Simulation summary

| Compound | Symmetry | Case | Method | Result |
|---|---|---|---|---|
| SrCu(OH)4·H2O | P2/c | (10-1) surface, top layer H, then a half-occupied layer of O, H, H, SrO, H and 2 O, from the bulk band edges | HSE06 | electron affinity 1.24 eV |
| ZrCu2F8 | I222 | (011) surface, top layer F, then CuF | r2SCAN | surface energy 0.65 J/m2 |